Computed values

PBE gives TiMoGe₂Si₂ [C2, no. 5] a crystal density of 6.448 g cm⁻³, an average nearest-neighbor distance of 2.564 angstrom, an a-axis lattice constant of 4.810 angstrom, a b of 8.506 angstrom, a c of 4.957 angstrom and a ∠(a, c) of the conventional cell of 118.7 degrees.